First-principles data

ωB97X-D3(BJ) predicts that the gas-phase reaction WCl4I + HI → WCl3I2 + HCl has a first reactant's reacting W–Cl bond length of 2.30 Å, a MBO of the reacting W–Cl bond in reactant 1 of 1.10, a Hirshfeld atomic charge on tungsten in reactant 1 of 0.45 e, a reacting H-I bond distance in reactant 2 of 1.61 Å and a MBO(H–I) for the reacting bond in the second reactant of 0.99. ωB97X-D3(BJ) gives the reactant-side complex (gas-phase ligand exchange, WCl5 + Ga(CH3)3 → W(CH3)Cl4 + Ga(CH3)2Cl) (total electron spin 1/2) a distance between the W and Cl atoms whose bond is broken in the reaction of 2.33 Å, a MBO of the W–Cl bond that breaks in the reaction of 0.94, a distance between the Ga and C atoms whose bond is broken in the reaction of 1.99 Å, a MBO of the Ga–C bond that breaks in the reaction of 1.00, a W-C bond distance (bond that forms during the reaction) of 3.87 Å and a Mayer bond order (MBO) of the W–C bond created during the reaction of 0.04. ωB97X-D3(BJ) predicts that the gas-phase reaction W(OH)2Cl4 + H2O → W(OH)3Cl3 + HCl has a first reactant's reacting W–Cl bond length of 2.27 Å, a MBO of the reacting W–Cl bond in reactant 1 of 1.14, a Hirshfeld atomic charge on tungsten in reactant 1 of 0.69 e, a reacting H-O bond distance in reactant 2 of 0.96 Å and a MBO(H–O) for the reacting bond in the second reactant of 1.00. ωB97X-D3(BJ) gives the reactant complex of the gas-phase ligand exchange WO2(CH3)Cl + Al(CH3)3 → WO2(CH3)2 + Al(CH3)2Cl (singlet) a distance between the W and Cl atoms whose bond is broken in the reaction of 2.29 Å, a MBO of the W–Cl bond that breaks in the reaction of 1.10, a distance between the Al and C atoms whose bond is broken in the reaction of 2.10 Å, a MBO of the Al–C bond that breaks in the reaction of 0.62, a W-C bond distance (bond that forms during the reaction) of 2.51 Å and a Mayer bond order (MBO) of the W–C bond created during the reaction of 0.45. ωB97X-D3(BJ) predicts that the WO2ClI + HI → WO2I2 + HCl protolysis transition state in the gas phase (S = 0 pathway) has a length of the W-Cl bond being cleaved of 2.49 Å, a MBO(W–Cl) for the breaking bond of 0.64, a length of the H-I bond being cleaved of 1.77 Å, a MBO(H–I) for the breaking bond of 0.64, a W···I separation in the nascent bond of 2.83 Å and a W–I Mayer bond order (forming bond) of 0.56. ωB97X-D3(BJ) predicts that an intermediate in the gas-phase exchange of ligands between WH3(O)Cl and BH3 to give WH4(O) and BH2Cl (singlet, with both the reactant and the product bonds) has a distance between the W and Cl atoms whose bond is broken in the reaction of 2.49 Å, a MBO of the W–Cl bond that breaks in the reaction of 0.48, a distance between the B and H atoms whose bond is broken in the reaction of 1.28 Å, a MBO of the B–H bond that breaks in the reaction of 0.65, a W-H bond distance (bond that forms during the reaction) of 1.94 Å and a Mayer bond order (MBO) of the W–H bond created during the reaction of 0.30. ωB97X-D3(BJ) gives the W(NH2)3Cl3 + NH3 → W(NH2)4Cl2 + HCl protolysis transition state in the gas phase (elementary reaction 2 of 2 in the spin-singlet route) a distance between the W and Cl atoms whose bond is broken in the reaction of 4.16 Å, a MBO of the W–Cl bond that breaks in the reaction of 0.03, a distance between the H and N atoms whose bond is broken in the reaction of 2.62 Å, a MBO of the H–N bond that breaks in the reaction of 0.00, a W-N bond distance (bond that forms during the reaction) of 1.98 Å and a Mayer bond order (MBO) of the W–N bond created during the reaction of 1.22.